Calculated properties

scalar-relativistic ωB97M-V predicts that an isolated system of one neutral boron atom and one neutral neon atom (lowest electronic state found, head-on collision, vs. center-of-mass energy) (remark: not checked against measurements) has a r_min at 1000 eV of 0.2222 Å and a r_min at 3000 eV of 0.1202 Å.
DFT-PBEsol predicts that anatase-phase TiO2 in which 4 In and 4 Ta replace Ti atoms in a cell of 8 formula units (lowest in energy of the arrangements tried, relaxed to σij = 0, P2/c space group, indexed on the ideal anatase cell with a ≤ b) (remark: the same calculation in r2SCAN+rVV10 missed its lab check) has an ω_soft (E ∥ a) of 208 cm⁻¹, a b-axis soft-mode frequency of 208 cm⁻¹, an ω_soft (E ∥ c) of 270 cm⁻¹, a fraction of the a-axis ionic permittivity due to the soft mode of 0.13, a b-axis soft-mode contribution normalized to the b-axis ionic dielectric constant of 0.13 and a relative weight of the soft mode in the phonon part of the permittivity (E ∥ c) of 0.12.
CCSD(T)//PBE0-D3(BJ) gives the gas-phase reaction Ga(OMe)3 → GaH(OMe)2 + HCHO (remark: not checked against measurements) a heat of reaction at 298 K (ΔH, negative if exothermic) of 121.5 kJ/mol.
DFT-r2SCAN predicts that an O atom (bonded to 3 In and 1 Ga; 3.39 Å from the defect) at an O vacancy holding two H (charge +2; as one H on metal and a hydroxyl; the missing O was bonded to 3 In and 1 Zn; nearest metals In at 2.1 Å, In at 2.1 Å, In at 2.6 Å, Zn at 2.7 Å and In at 3.6 Å) in amorphous multicomponent oxide with In, Ga and Zn cations in a mole ratio of 5:1:3 (remark: not checked against measurements; a learned potential made the glass; includes a lasting rearrangement of the glass; without the cell's charged background, about 0.2 eV higher per unit of positive charge; with the core hole its sign may differ) has an O 1s binding energy shift without final-state effects, relative to the O average in the defect-free film of -0.03 eV and an O 1s BE shift (initial state only, same atom, defective minus pristine) of -0.06 eV.
scalar-relativistic MP2 predicts that an isolated pair of neutral C and Te atoms (lowest electronic state found, classical scattering by the repulsive part of the potential, by centre-of-mass energy) (remark: not checked against measurements) has a transport cross section at 100 eV of 2.97 Å², a transport cross section at 300 eV of 1.67 Å², a transport cross section at 1000 eV of 0.791 Å² and a transport cross section at 3000 eV of 0.341 Å².
r²SCAN+rVV10 gives Br adatom on a bare NiAl(110) slab (coverage of 1.08 nm⁻²) (remark: this method missed its lab check) a binding energy to the surface (negative if bound) of -3.09 eV and an Ead referenced to 0.5 Br2 of -1.92 eV.
RPBE//rev-vdW-DF2 predicts that the reaction CH2OH* → CH2* + OH* on Si-terminated IrSi(011) (axes b < a < c) (remark: not checked against measurements) has a ΔrE for separately adsorbed species of -1.41 eV.
DFT-HSE06 gives substitutional defect (NH2)_S in an unsupported 2H-WS2 monolayer (remark: such values missed their lab check) a donor level (+/0) above Ev of 1.09 eV, a donor level (+/0) below Ec of 1.27 eV, a charge-state transition energy E(+1/0) on the absolute vacuum scale of -5.02 eV, an acceptor level (0/-) above Ev of 2.21 eV, an acceptor level (0/-) below Ec of 0.15 eV and a charge-state transition energy E(0/-1) on the absolute vacuum scale of -3.90 eV.